DFT (PBE) gives MnP-type chromium phosphide an electronic density of states near the Fermi level (within about 0.2 eV) of 0.804 states/eV per atom.
LDA+U predicts that NaKNiF4 (I4mm) has a largest local spin magnetic moment μ_spin of 1.752 μ_B.
PBE+U gives GdMnP (P-62m) a largest local spin magnetic moment μ_spin of 7.010 μ_B.
AM05 gives AlGaNAs (Cm) (Cm order with 56% unlike pairs) (remark: doubtful: it includes the strain energy of another functional's geometry) a total energy minus that of the Cm configuration in which 67% of pairs are unlike of -26.72 meV per atom.
r2SCAN meta-GGA gives Y2Mn2Se7 (Fd-3m) (remark: not the ground state) an electronic density of states near the Fermi level (within about 0.4 eV) of 0.274 states/eV per atom, a spin polarization around the Fermi energy of 39.55 % and a largest local spin magnetic moment μ_spin of 3.446 μ_B.
HSE06@PBE gives Mg3STe2 (P3m1) a calculated bandgap energy of 2.46 eV.
PET-OMat-S (machine-learned potential) predicts that IrCu (R-3m) (started as C2/m) has a ΔE relative to the CuPt-type structure of 0.000 meV per atom.
DFT (PBEsol) predicts that CuAu-ordered GaAlAs2 has a cell volume per atom of 23.0 A^3/atom.